compound & space group & functional & result \\
\hline
As1 Mo2 S2 & P2$_{1}$/m & HSE06 & theoretical band gap 0.00 eV \\
SrSi2O5 & Cmce & r²SCAN & band gap pressure coefficient 39.9 meV/GPa; theoretical dE_g/d ln V -5.10 eV; theoretical hydrostatic deformation potential of the lowest direct gap (dE/d ln V) -5.10 eV; bulk modulus 128 GPa \\
Ni-Rh-Cu compound Ni$_{9}$Rh$_{2}$Cu & P4/mmm & r²SCAN & V$_{zz}$(Rh) -0.66 ×10²¹ V/m²; asymmetry parameter of the electric field gradient at Rh 0.00; V$_{zz}$(Cu) 1.38 ×10²¹ V/m²; asymmetry parameter of the electric field gradient at Cu 0.00; Cu quadrupolar coupling constant C$_{Q}$ (absolute value) 7.35 MHz; highest ν$_{NQR}$(Cu) 3.67 MHz \\
C$_{12}$H$_{16}$CoN$_{6}$O$_{2}$S$_{2}$ & P$\bar{1}$ & r²SCAN+rVV10 & onset of opposite-spin states below the top of the valence band 0.39 eV; width of the fully spin-polarized energy window above the CBM 0.14 eV \\
Ta2NiRuSn2 & I-42d & r²SCAN shifted to the HSE06 gap & n$_{⊥c}$ (λ = 589 nm) 6.67; index of refraction along c at a wavelength of 589 nm 6.56 \\
LaRh$_{2}$As$_{2}$ (lanthanum rhodium arsenide) & P4/nmm & r²SCAN & La-5d N(E$_{F}$) per eV per La atom 0.54; La-4f N(E$_{F}$) per eV per La atom 0.097; Rh-4d N(E$_{F}$) per eV per Rh atom 0.56; As-4s N(E$_{F}$) per eV per As atom 0.038; As-4p N(E$_{F}$) per eV per As atom 0.31 \\
PbNiMo$_{2}$O$_{8}$ (lead nickel molybdenum oxide) & P$\bar{3}$m1 & r²SCAN+U & μ_0M_s 0.12 T \\
InMoO4 & C2/c & r²SCAN+U shifted to the HSE06 gap & refractive index along the b axis at 589 nm 2.42; refractive index at 589 nm for light polarized almost perpendicular to the bc plane 2.53; n (λ = 589 nm, E at 3° to c) 2.68 \\
NaLaCdBr$_{6}$ (sodium lanthanum cadmium bromide) & P$\bar{3}$1c & HSE06 & theoretical band gap 4.59 eV \\
Li$_{2}$CaMnI$_{6}$ (lithium calcium manganese iodide) & R3 & HSE06 & theoretical band gap 4.23 eV \\
C$_{2}$H$_{12}$MoN$_{6}$O$_{4}$ & P2$_{1}$/m & r²SCAN & bandgap (r2SCAN, SOC not included) 4.65 eV \\
C9H14CdKN3O10 & P-1 & r²SCAN+rVV10 & mean K Bader volume 19.6 Å³; mean Cd Bader volume 16.4 Å³; mean C Bader volume 5.9 Å³; mean O Bader volume 16.9 Å³; mean N Bader volume 11.2 Å³; mean H Bader volume 4.1 Å³ \\
Ba2NiUO6 & Fm-3m & r²SCAN+U & highest ν$_{NQR}$(O) 0.518 MHz \\
Rb$_{5}$Ce$_{2}$F$_{12}$ (rubidium cerium fluoride) & C2/m & HSE06 & theoretical band gap 0.24 eV \\
Tl$_{2}$CrPu$_{3}$O$_{12}$ (thallium chromium plutonium oxide) & C2/m & r²SCAN & shortest Pu–O distance 1.90 Å; shortest Cr–O distance 1.91 Å; shortest Tl–O distance 2.79 Å \\
ScPtAl2 & Cmcm & r²SCAN & mean net atomic charge of Sc from Bader analysis 1.59 e; mean net atomic charge of Pt from Bader analysis -4.05 e; mean net atomic charge of Al from Bader analysis 1.23 e \\
CaAu$_{4}$Sb (calcium gold antimonide) & F$\bar{4}$3m & r²SCAN & Im ε$_{inter}$ at ħω = 0.5 eV 1.4; Im ε$_{inter}$ at ħω = 0.75 eV 34; Im ε$_{inter}$ at ħω = 1 eV 23; Im ε$_{inter}$ at ħω = 1.25 eV 24; Im ε$_{inter}$ at ħω = 1.5 eV 30; Im ε$_{inter}$ at ħω = 2 eV 22 \\
Na$_{4}$NiF$_{6}$ (sodium nickel fluoride) & R$\bar{3}$c & r²SCAN+U & effective density of states in the valence band at 300 K 5.6e+20 cm^-3; valence-band separation E$_{v1}$ − E$_{v2}$ within the VBM spin channel 0.00 eV; energy offset to the valence-band maximum of the other spin channel 0.11 eV \\
Mg-Ni-Cu compound Mg$_{6}$NiCu & Amm2 & r²SCAN & Im ε$_{inter}$ at ħω = 0.5 eV 66; Im ε$_{inter}$ at ħω = 0.75 eV 36; Im ε$_{inter}$ at ħω = 1 eV 40; Im ε$_{inter}$ at ħω = 1.25 eV 49; Im ε$_{inter}$ at ħω = 1.5 eV 35; Im ε$_{inter}$ at ħω = 2 eV 19 \\
Pt-Au-Bi compound PtAu$_{2}$Bi$_{6}$ & P$\bar{3}$1m & r²SCAN+rVV10 & Pt-5d N(E$_{F}$) per eV per Pt atom 0.27; Au-5d N(E$_{F}$) per eV per Au atom 0.10; Bi-6s N(E$_{F}$) per eV per Bi atom 0.040; Bi-6p N(E$_{F}$) per eV per Bi atom 0.50 \\
NaCuCdS$_{2}$ (sodium copper cadmium sulfide) & P3m1 & r²SCAN & Cu 3d electron count per atom (filled states) 9.8; centre of gravity of the occupied Cu 3d states with respect to the top of the valence band -2.30 eV; Cd 4d electron count per atom (filled states) 10; centre of gravity of the occupied Cd 4d states with respect to the top of the valence band -9.37 eV; S 3p electron count per atom (filled states) 5.2; centre of gravity of the occupied S 3p states with respect to the top of the valence band -3.98 eV \\
Y2Mg2Fe & I4/mmm & r²SCAN & shortest Y–Fe distance 2.99 Å; first-neighbor distance r(Mg–Mg) 3.09 Å \\
MnTi2GeO6 & R3 & r²SCAN+U & net spin moment 0.00 μB/atom \\
Fr$_{2}$ZrI$_{6}$ (francium zirconium iodide) & Fm$\bar{3}$m & r²SCAN+rVV10 & formation energy from the elements -1.46 eV/atom \\